Relaxed structures from a DFT study of Ni on Ga's site at the Ga core of the perfect 60° dislocation in GaP (F-43m)

They can include metastable forms and reference structures, such as a clean host or a free molecule. Learned potentials proposed many of the starting structures, and made any amorphous part.

The defect in the dipole's cell (Ga287NiP288, charge -3), relaxed in r2SCAN:
576
Lattice="18.2202 -18.9769 -0.8794 21.7806 18.9769 0.4988 0 0 15.4207" pbc="T T T"
P 23.853 -0.405 -0.206
Ga 26.022 0.444 -0.143
P 22.124 -3.56 0.004
Ga 17.618 -2.766 -0.014
Ga 24.346 -2.739 0.025
P 20.066 -6.721 0.145
Ga 22.285 -5.924 0.128
P 15.467 -3.606 0.067
P 19.857 -16.211 0.185
Ga 15.489 -15.429 0.244
Ga 22.141 -15.413 0.187
P 22.3 -13.038 0.216
Ga 17.86 -12.255 0.242
Ga 24.572 -12.271 0.234
P 17.905 -9.89 0.244
P 24.623 -9.875 0.213
Ga 20.119 -9.087 0.203
P 26.879 -6.636 0.195
Ga 15.632 -5.955 0.202
P 29.164 -3.275 0.186
P 15.649 -13.064 0.301
Ga 26.877 -9.053 0.254
Ga 29.132 -5.719 0.258
P 10.66 -0.662 0.262
Ga 13.519 -9.127 0.358
P 13.467 -6.796 0.359
Ga 11.184 -2.932 0.383
P 11.327 -9.909 0.479
Ga 31.612 -2.586 0.467
Ga 9.104 -6.14 0.585
P 38.91 -0.423 0.614
P 6.883 -6.794 0.69
P 9.095 -3.848 0.704
P 32.166 -0.274 0.747
Ga 34.487 0.418 0.68
Ga 4.981 -2.754 0.839
P 35.055 2.754 0.807
Ga 33.107 6.748 0.925
P 5.519 -0.432 1.032
Ga 7.866 0.297 1.042
Ga 1.179 0.418 0.998
Ga 30.881 3.762 0.972
P 30.894 6.074 1.022
P 8.488 2.631 1.105
Ga 28.667 9.864 1.121
P 28.861 2.704 1.153
Ga 10.911 3.325 1.232
P 10.881 5.781 1.213
Ga 26.511 6.789 1.201
P 13.133 9.093 1.234
P 26.461 9.119 1.215
P 24.342 5.935 1.312
Ga 13.127 6.67 1.284
P 19.876 9.077 1.33
Ga 15.391 9.884 1.302
Ga 22.096 9.879 1.307
P 22.147 12.243 1.332
P 15.454 12.272 1.303
Ga 17.725 13.039 1.345
Ga 24.365 13.057 1.294
P 15.623 2.73 1.415
Ga 17.843 3.542 1.446
Ga 24.492 3.572 1.395
P 17.696 5.915 1.363
Ga 19.92 6.707 1.361
P 17.924 15.404 1.398
P 24.534 15.417 1.371
Ga 20.205 16.212 1.41
P 13.861 -0.511 1.499
P 22.32 2.75 1.464
Ga 16.012 0.37 1.597
P 20.514 -0.42 1.682
Ga 22.69 0.396 1.677
P 27.224 -0.259 1.783
P 18.756 -3.571 1.935
Ga 20.946 -2.766 1.902
P 25.588 -3.491 1.98
Ga 14.345 -2.812 1.977
Ga 27.84 -2.525 2.033
Ga 18.783 -15.411 2.122
Ga 21.19 -12.246 2.144
P 21.242 -9.875 2.132
Ga 23.481 -9.081 2.13
P 16.745 -6.739 2.13
P 23.447 -6.705 2.07
Ga 18.934 -5.929 2.064
Ga 25.681 -5.864 2.097
P 16.546 -16.234 2.155
P 18.953 -13.045 2.163
Ga 14.597 -12.236 2.242
P 27.999 -9.906 2.199
Ga 16.808 -9.092 2.176
P 30.265 -6.598 2.213
P 14.618 -9.896 2.271
Ga 12.367 -6.039 2.303
Ga 32.558 -5.867 2.343
P 12.255 -3.717 2.289
Ga 10.219 -9.176 2.428
P 32.725 -3.492 2.382
Ni 28.935 0.883 2.362
P 10.199 -6.865 2.486
Ga 35.065 -2.745 2.45
P 35.615 -0.419 2.542
Ga 37.875 0.397 2.545
Ga 5.844 -5.978 2.641
P 5.931 -3.636 2.742
Ga 8.142 -2.975 2.671
Ga 31.183 0.737 2.75
Ga 34.094 3.653 2.756
P 34.186 5.982 2.831
P 2.209 -0.4 2.925
P 31.922 2.983 2.874
P 8.76 -0.707 2.995
Ga 4.498 0.409 2.958
P 5.012 2.75 2.992
Ga 7.363 3.478 3.028
Ga 27.733 3.643 3.007
P 7.467 5.877 3.048
Ga 29.784 6.802 2.964
P 29.768 9.122 3.023
P 27.607 5.997 3.079
Ga 9.752 6.64 3.119
Ga 12.009 9.95 3.141
P 12.171 2.614 3.199
P 14.304 5.892 3.235
Ga 23.242 6.724 3.241
P 16.521 9.082 3.239
P 23.188 9.084 3.227
Ga 25.386 9.896 3.16
P 25.414 12.242 3.206
Ga 12.618 0.241 3.318
P 25.592 2.773 3.311
Ga 14.411 3.499 3.303
P 21.042 5.917 3.293
Ga 16.547 6.699 3.277
Ga 18.763 9.869 3.258
P 18.826 12.239 3.272
Ga 21.067 13.041 3.269
P 21.262 15.405 3.331
Ga 23.508 16.236 3.313
P 19.003 2.75 3.398
Ga 21.2 3.551 3.376
P 17.189 -0.425 3.573
P 23.799 -0.414 3.647
Ga 19.369 0.393 3.576
Ga 25.964 0.411 3.592
Ga 17.618 -2.767 3.842
P 15.467 -3.606 3.924
P 22.117 -3.566 3.858
Ga 24.336 -2.74 3.855
P 19.856 -16.212 4.042
Ga 22.141 -15.413 4.043
P 20.063 -6.724 4
P 26.884 -6.633 4.043
Ga 22.28 -5.928 3.98
P 29.186 -3.252 4.019
Ga 15.498 -15.424 4.098
P 22.3 -13.039 4.071
Ga 17.862 -12.253 4.098
Ga 24.572 -12.27 4.089
P 17.905 -9.891 4.099
P 24.624 -9.874 4.068
Ga 20.118 -9.089 4.058
Ga 26.879 -9.049 4.106
Ga 15.632 -5.955 4.057
Ga 29.136 -5.697 4.106
P 10.659 -0.662 4.118
P 15.653 -13.061 4.154
Ga 13.519 -9.126 4.213
P 13.467 -6.795 4.215
Ga 11.183 -2.932 4.238
P 11.326 -9.902 4.335
Ga 31.662 -2.57 4.297
Ga 9.103 -6.141 4.439
P 6.882 -6.797 4.544
P 38.897 -0.418 4.48
P 32.381 -0.296 4.495
Ga 34.616 0.409 4.486
P 9.095 -3.85 4.559
Ga 4.981 -2.754 4.695
P 35.076 2.754 4.651
Ga 29.184 0.679 4.772
Ga 30.873 3.803 4.807
Ga 33.105 6.758 4.775
P 5.521 -0.433 4.888
Ga 7.868 0.297 4.898
Ga 1.171 0.417 4.86
P 30.884 6.106 4.877
P 8.489 2.632 4.961
P 28.727 2.989 4.975
Ga 26.524 6.756 5.029
Ga 28.667 9.86 4.972
Ga 10.912 3.325 5.088
P 10.882 5.782 5.068
Ga 13.128 6.671 5.139
P 13.133 9.094 5.088
P 26.467 9.097 5.064
Ga 24.365 13.058 5.149
Ga 24.492 3.58 5.21
P 17.697 5.915 5.219
P 24.343 5.938 5.164
Ga 19.921 6.708 5.215
P 19.877 9.077 5.186
Ga 15.391 9.888 5.158
Ga 22.097 9.878 5.161
P 22.148 12.242 5.188
P 15.451 12.276 5.159
Ga 17.722 13.042 5.202
P 24.535 15.417 5.226
P 15.623 2.73 5.271
P 22.323 2.75 5.319
Ga 17.843 3.542 5.302
P 17.919 15.408 5.258
Ga 20.201 16.215 5.268
P 13.861 -0.51 5.356
Ga 16.012 0.37 5.454
Ga 22.689 0.397 5.537
P 20.512 -0.42 5.55
P 27.18 -0.298 5.55
P 18.755 -3.573 5.792
P 25.574 -3.503 5.825
Ga 14.345 -2.812 5.832
Ga 20.946 -2.767 5.756
P 23.446 -6.705 5.923
Ga 18.931 -5.933 5.919
Ga 25.684 -5.875 5.945
Ga 27.819 -2.576 5.851
P 16.547 -16.234 6.012
Ga 18.785 -15.411 5.98
P 18.954 -13.044 6.018
Ga 21.191 -12.246 6
P 21.242 -9.874 5.988
Ga 16.801 -9.101 6.031
Ga 23.482 -9.082 5.985
P 16.741 -6.746 5.985
Ga 14.579 -12.259 6.093
P 14.608 -9.912 6.124
P 27.999 -9.905 6.052
P 30.266 -6.598 6.061
P 12.255 -3.715 6.145
Ga 12.368 -6.037 6.159
Ga 32.557 -5.861 6.201
P 32.718 -3.482 6.244
Ga 10.221 -9.17 6.284
P 10.199 -6.861 6.342
Ga 35.058 -2.741 6.311
Ga 31.148 0.611 6.331
P 35.6 -0.414 6.428
Ga 37.867 0.397 6.427
Ga 5.844 -5.979 6.496
Ga 8.142 -2.976 6.527
P 5.931 -3.637 6.597
Ga 34.042 3.602 6.585
P 31.853 2.887 6.684
P 34.161 5.945 6.676
P 2.209 -0.402 6.783
Ga 4.498 0.409 6.814
P 5.013 2.75 6.848
Ga 29.793 6.819 6.825
P 8.76 -0.706 6.851
Ga 7.363 3.478 6.883
Ga 27.674 3.712 6.908
P 7.467 5.877 6.904
P 29.769 9.135 6.884
P 27.605 6.042 6.965
Ga 9.752 6.64 6.974
Ga 12.01 9.95 6.994
Ga 25.389 9.89 7.006
P 12.172 2.614 7.054
P 14.304 5.892 7.09
P 21.044 5.919 7.148
Ga 16.547 6.7 7.132
Ga 23.244 6.724 7.094
P 16.521 9.082 7.094
P 23.189 9.083 7.082
Ga 18.764 9.868 7.113
P 18.826 12.239 7.127
P 25.416 12.238 7.058
Ga 21.067 13.04 7.125
Ga 12.618 0.242 7.174
P 25.571 2.802 7.165
Ga 14.411 3.5 7.159
Ga 21.202 3.554 7.228
P 21.262 15.404 7.186
Ga 23.508 16.234 7.17
P 19.005 2.75 7.255
P 17.187 -0.425 7.431
Ga 19.364 0.393 7.436
Ga 26.033 0.478 7.411
P 23.872 -0.4 7.496
P 22.124 -3.558 7.713
Ga 17.618 -2.767 7.698
Ga 24.346 -2.74 7.708
Ga 22.285 -5.924 7.833
P 15.467 -3.608 7.779
P 19.859 -16.212 7.898
Ga 15.483 -15.429 7.944
Ga 22.143 -15.413 7.899
P 22.301 -13.039 7.927
Ga 24.573 -12.271 7.945
P 24.624 -9.875 7.923
Ga 20.118 -9.088 7.912
P 20.066 -6.721 7.855
P 26.882 -6.638 7.897
Ga 15.631 -5.957 7.912
P 29.164 -3.275 7.867
P 15.644 -13.066 8.007
Ga 17.857 -12.256 7.951
P 17.903 -9.892 7.954
Ga 26.879 -9.056 7.962
Ga 29.136 -5.722 7.957
P 10.659 -0.661 7.974
Ga 13.518 -9.131 8.066
P 13.466 -6.799 8.069
Ga 11.184 -2.931 8.094
P 11.325 -9.909 8.188
Ga 31.619 -2.596 8.158
Ga 9.104 -6.138 8.296
P 38.906 -0.423 8.342
P 32.176 -0.269 8.301
Ga 34.5 0.417 8.329
P 6.883 -6.792 8.402
P 9.095 -3.847 8.415
P 35.045 2.751 8.495
Ga 4.981 -2.755 8.55
Ga 30.906 3.775 8.638
Ga 33.11 6.748 8.623
P 5.518 -0.433 8.745
Ga 1.176 0.417 8.718
P 30.891 6.083 8.725
Ga 7.865 0.297 8.753
P 8.488 2.632 8.816
P 28.737 3.013 8.849
Ga 28.668 9.867 8.833
Ga 10.911 3.325 8.943
P 10.881 5.781 8.922
Ga 26.508 6.789 8.903
P 13.133 9.094 8.942
P 26.462 9.119 8.927
P 24.341 5.94 9.025
Ga 13.128 6.67 8.994
P 19.878 9.077 9.042
Ga 15.391 9.886 9.013
Ga 22.099 9.877 9.018
P 22.149 12.241 9.044
P 15.452 12.275 9.013
Ga 24.367 13.052 9.004
P 15.624 2.731 9.127
Ga 24.481 3.583 9.088
P 17.698 5.916 9.074
Ga 19.922 6.708 9.072
Ga 17.724 13.04 9.058
P 17.92 15.406 9.113
P 24.535 15.413 9.082
Ga 20.203 16.212 9.124
P 13.86 -0.511 9.211
P 22.32 2.75 9.176
Ga 17.845 3.543 9.158
Ga 16.01 0.371 9.311
P 20.533 -0.418 9.398
P 27.158 -0.334 9.43
Ga 22.715 0.4 9.381
P 18.759 -3.57 9.646
Ga 20.95 -2.765 9.612
P 25.578 -3.502 9.686
Ga 14.345 -2.812 9.688
Ga 27.842 -2.634 9.735
Ga 29.073 0.874 9.654
Ga 18.779 -15.412 9.829
P 21.242 -9.873 9.842
Ga 23.483 -9.081 9.84
P 16.744 -6.744 9.84
P 23.449 -6.702 9.778
Ga 18.934 -5.931 9.774
Ga 25.688 -5.88 9.802
P 16.537 -16.235 9.858
P 18.95 -13.045 9.871
Ga 21.189 -12.245 9.853
P 27.999 -9.907 9.909
Ga 16.804 -9.098 9.886
P 30.266 -6.602 9.918
Ga 14.588 -12.251 9.95
P 14.611 -9.907 9.98
Ga 12.368 -6.039 10.013
P 12.255 -3.717 9.999
Ga 10.224 -9.173 10.139
Ga 32.557 -5.867 10.053
P 32.714 -3.485 10.093
P 10.2 -6.863 10.196
Ga 35.056 -2.745 10.162
P 35.551 -0.408 10.255
Ga 37.84 0.398 10.263
Ga 31.362 0.67 10.337
Ga 5.844 -5.977 10.353
Ga 8.142 -2.975 10.382
Ga 34.088 3.626 10.449
P 5.932 -3.636 10.453
P 34.169 5.961 10.535
P 2.207 -0.402 10.642
P 31.891 2.95 10.556
P 8.76 -0.706 10.705
Ga 4.496 0.408 10.671
P 5.012 2.749 10.704
Ga 7.362 3.477 10.739
Ga 29.806 6.81 10.681
P 29.773 9.127 10.737
Ga 27.666 3.751 10.808
P 7.467 5.876 10.759
P 27.605 6.066 10.825
Ga 9.752 6.638 10.83
Ga 12.01 9.944 10.85
P 12.171 2.614 10.909
P 14.304 5.892 10.944
P 16.52 9.083 10.95
P 23.189 9.082 10.94
Ga 25.388 9.892 10.875
P 25.416 12.239 10.918
Ga 12.618 0.241 11.029
P 25.579 2.8 11.032
Ga 14.41 3.5 11.013
P 21.044 5.917 11.005
Ga 16.546 6.7 10.987
Ga 23.244 6.723 10.959
Ga 18.763 9.869 10.969
P 18.825 12.24 10.984
Ga 21.067 13.04 10.981
P 21.261 15.404 11.044
Ga 23.507 16.234 11.024
P 19.008 2.75 11.11
Ga 21.206 3.552 11.094
P 17.194 -0.424 11.282
Ga 19.375 0.393 11.286
Ga 26.01 0.475 11.334
P 23.862 -0.407 11.358
P 15.469 -3.607 11.633
P 22.125 -3.558 11.57
Ga 17.619 -2.766 11.552
Ga 24.349 -2.747 11.578
P 20.067 -6.72 11.71
Ga 22.287 -5.924 11.692
P 29.17 -3.282 11.743
P 19.85 -16.212 11.751
Ga 15.498 -15.427 11.801
Ga 22.137 -15.414 11.753
P 22.298 -13.039 11.781
Ga 17.86 -12.254 11.807
Ga 24.571 -12.272 11.799
P 17.905 -9.89 11.809
P 24.623 -9.875 11.778
Ga 20.12 -9.086 11.768
Ga 26.878 -9.058 11.818
P 26.881 -6.639 11.756
Ga 15.632 -5.956 11.767
Ga 29.138 -5.734 11.82
P 10.659 -0.662 11.827
P 15.649 -13.063 11.864
Ga 13.52 -9.129 11.923
P 13.468 -6.798 11.924
Ga 11.184 -2.932 11.948
P 11.326 -9.907 12.045
Ga 31.636 -2.622 12.023
Ga 9.104 -6.141 12.151
P 38.874 -0.416 12.192
P 32.254 -0.308 12.24
Ga 34.553 0.413 12.212
P 6.883 -6.796 12.256
P 9.095 -3.849 12.269
Ga 4.982 -2.754 12.405
P 35.066 2.752 12.357
Ga 30.902 3.78 12.529
Ga 33.111 6.751 12.487
P 5.522 -0.433 12.598
Ga 7.868 0.297 12.608
Ga 1.158 0.418 12.57
P 30.892 6.087 12.589
P 8.489 2.632 12.671
P 28.741 3.01 12.723
Ga 28.67 9.861 12.689
Ga 10.912 3.325 12.798
P 10.882 5.781 12.778
Ga 13.128 6.67 12.849
Ga 26.518 6.769 12.791
P 13.133 9.094 12.799
P 26.467 9.106 12.789
P 17.696 5.914 12.928
P 24.345 5.935 12.885
Ga 19.92 6.707 12.927
P 19.877 9.076 12.896
Ga 15.391 9.888 12.868
Ga 22.096 9.877 12.873
P 22.149 12.241 12.898
P 15.45 12.279 12.87
Ga 17.722 13.044 12.913
Ga 24.365 13.058 12.859
P 24.536 15.416 12.936
P 15.622 2.73 12.98
P 22.332 2.751 13.036
Ga 17.843 3.542 13.012
Ga 24.502 3.579 12.98
P 17.913 15.412 12.97
Ga 20.197 16.215 12.979
P 13.861 -0.511 13.064
Ga 16.012 0.37 13.162
P 20.53 -0.418 13.251
P 27.159 -0.321 13.327
Ga 22.711 0.401 13.254
P 18.759 -3.57 13.501
Ga 14.345 -2.812 13.542
Ga 20.951 -2.765 13.471
P 23.449 -6.701 13.635
Ga 18.934 -5.93 13.63
P 25.58 -3.498 13.55
Ga 27.843 -2.621 13.609
Ga 29.072 0.886 13.605
P 16.536 -16.234 13.721
Ga 18.779 -15.411 13.688
P 18.951 -13.044 13.728
Ga 21.19 -12.245 13.709
P 21.243 -9.872 13.698
Ga 16.805 -9.097 13.742
Ga 23.484 -9.08 13.696
P 16.744 -6.743 13.695
Ga 25.689 -5.876 13.663
Ga 14.591 -12.249 13.808
P 14.613 -9.905 13.836
P 27.998 -9.907 13.765
P 30.264 -6.603 13.781
Ga 12.368 -6.038 13.868
Ga 32.555 -5.866 13.915
P 12.255 -3.717 13.854
Ga 10.223 -9.173 13.996
P 32.711 -3.484 13.969
Ga 35.052 -2.741 14.025
P 10.2 -6.863 14.052
Ga 37.836 0.4 14.135
Ga 5.844 -5.978 14.207
Ga 8.143 -2.975 14.237
P 35.546 -0.405 14.153
Ga 31.364 0.678 14.228
P 5.932 -3.637 14.307
Ga 34.101 3.628 14.31
P 31.914 2.953 14.421
P 34.175 5.962 14.393
P 2.21 -0.402 14.486
Ga 4.498 0.409 14.52
Ga 29.798 6.809 14.549
P 8.761 -0.707 14.56
P 5.011 2.75 14.557
Ga 7.362 3.477 14.593
P 7.466 5.876 14.614
P 29.773 9.126 14.593
P 27.618 6.017 14.7
Ga 9.751 6.638 14.685
Ga 12.01 9.944 14.707
Ga 25.384 9.899 14.725
P 12.171 2.614 14.764
Ga 27.746 3.676 14.783
P 14.304 5.892 14.8
Ga 16.546 6.699 14.842
Ga 23.241 6.723 14.815
P 16.521 9.081 14.803
P 23.187 9.083 14.793
Ga 18.763 9.868 14.823
P 18.826 12.238 14.835
P 25.414 12.245 14.771
Ga 21.067 13.04 14.833
Ga 12.619 0.241 14.883
P 25.606 2.783 14.904
Ga 14.41 3.499 14.868
Ga 21.201 3.552 14.946
P 21.041 5.917 14.858
P 21.263 15.404 14.893
Ga 23.509 16.234 14.877
P 19.004 2.75 14.962
P 17.189 -0.425 15.135
Ga 19.367 0.393 15.138
